Calculated properties

Formula	Method	A_{100}/A_total [%]
ZrN (B1) under conditions of nitrogen richness 0.32	PBE surface energies in the Wulff construction	99.3